DFT results

With PBEsol, we obtain for W3Mo2N5 (Cm) an average DOS within approximately ±0.4 eV of the Fermi level of 0.521 states/eV per atom.
Calculations on the point defect Sn_Hf in HfC (P6₃/mmc, No. 194) (1 out of 16) with LDA yield an average DOS within approximately ±0.4 eV of the Fermi level of 0.104 states/eV per atom.
Calculations on the point defect Ga_Si (next to 3 C) in ordered Si₂.₅Ge₀.₅C₂ (Cm, No. 8) (1 out of 15) with r2SCAN yield an average DOS within approximately ±0.4 eV of the Fermi level of 0.047 states/eV per atom.
With LDA, we obtain for alpha-Zr (P6₃/mmc, No. 194) an average DOS within approximately ±0.4 eV of the Fermi level of 1.146 states/eV per atom.
Calculations on the point defect Si_Sb in SbTe₂ (P3̄m1, No. 164) (1 out of 9) with LDA yield an average DOS within approximately ±0.4 eV of the Fermi level of 0.594 states/eV per atom.
With PBEsol, we obtain for the point defect As_C in CSi₃ (R3m, No. 160) (1 out of 7) (remark: doubtful) an average DOS within approximately ±0.4 eV of the Fermi level of 0.208 states/eV per atom.
Calculations on CuSe₂ (Pa3̄, No. 205) with WC yield an average DOS within approximately ±0.4 eV of the Fermi level of 0.568 states/eV per atom.
With r2SCAN, we obtain for B substituting for N in Hf3CN2 (P-3m1) (25% B) an average DOS within approximately ±0.4 eV of the Fermi level of 0.261 states/eV per atom.
With PBE+D3(BJ), we obtain for V substituting for Mo in TaW2MoS8 (Pmm2) (1 in 4) (remark: doubtful) an average DOS within approximately ±0.4 eV of the Fermi level of 0.282 states/eV per atom.
With PBEsol, we obtain for Pd₆SiGe₂ (P6̄, No. 174) an average DOS within approximately ±0.4 eV of the Fermi level of 0.218 states/eV per atom and an excess enthalpy over a mechanical mixture of P31m Pd₂Ge and P31m Pd₂Si of 6.771 meV per atom.
With WC, we obtain for Hf₄CN₃ (I4/mmm, No. 139) an average DOS within approximately ±0.4 eV of the Fermi level of 0.246 states/eV per atom.
With PBE+D3(BJ), we obtain for the point defect In_Pt (next to 6 Se) in Pt₃S₂Se₄ (P3̄m1, No. 164) (1 out of 12) an average DOS within approximately ±0.4 eV of the Fermi level of 0.199 states/eV per atom.
With PBEsol, we obtain for the neutral point defect V_Al in NaTl-type LiAl (calculated in a cell of 32 atoms) an average DOS within approximately ±0.4 eV of the Fermi level of 0.191 states/eV per atom.
Calculations on NiSi₂ (I4/mcm, No. 140) (+0.8% biaxial strain in the (001) plane) with PBE yield an average DOS within approximately ±0.4 eV of the Fermi level of 0.313 states/eV per atom.
Calculations on the point defect W_Ti (site 1 of 2) in Ti₂NbTa₂C₅ (R3m, No. 160) (25% W substitution) with r2SCAN yield an average DOS within approximately ±0.4 eV of the Fermi level of 0.316 states/eV per atom.
Calculations on the point defect W_Ti (next to 6 N) in Ti₂CN (R3̄m, No. 166) (25% W substitution) with TPSS yield an average DOS within approximately ±0.4 eV of the Fermi level of 0.338 states/eV per atom.
Calculations on the neutral point defect Siᵢ in EuGe2-type BaSi₂ (calculated in a cell of 54 atoms) with r2SCAN yield an average DOS within approximately ±0.4 eV of the Fermi level of 0.321 states/eV per atom.
Calculations on GeSb₂Se₂Te₂ (R3̄m, No. 166) with LDA (remark: doubtful: the average over energy may be far from the value at the Fermi level itself, and can even change the other way) yield an average DOS within approximately ±0.4 eV of the Fermi level of 0.317 states/eV per atom.
With r²SCAN+rVV10, we obtain for a neutral Pt-on-Se antisite in Pt2S2SeTe (P3m1) (24-atom cell) an average DOS within approximately ±0.4 eV of the Fermi level of 0.198 states/eV per atom.
With PBE, we obtain for ordered Si₀.₅Ge₀.₂₅Sn₀.₂₅ (Pmma, No. 51) an average DOS within approximately ±0.4 eV of the Fermi level of 0.121 states/eV per atom.
Calculations on In2Ga2PSb3 (R3m) with vdW-DF-cx yield an average DOS within approximately ±0.4 eV of the Fermi level of 0.041 states/eV per atom.
With PBEsol, we obtain for the point defect In_Si (next to 4 Mo, 5 Si and 1 Ta) in TaWMo₂Si₈ (Pmmm, No. 47) (12.5% In substitution) an average DOS within approximately ±0.4 eV of the Fermi level of 0.307 states/eV per atom.
Calculations on the point defect B_Si (site 2 of 2) in ordered Sn₀.₁₂₅Ge₀.₆₂₅Si₀.₂₅ (P3m1, No. 156) (1 out of 8) with PBEsol (remark: doubtful) yield an average DOS within approximately ±0.4 eV of the Fermi level of 0.088 states/eV per atom.
With LDA, we obtain for Ag5Zn8 (I-43m) (remark: doubtful: the k-mesh, or the interpolation on it, may be too coarse) an average DOS within approximately ±0.4 eV of the Fermi level of 0.197 states/eV per atom.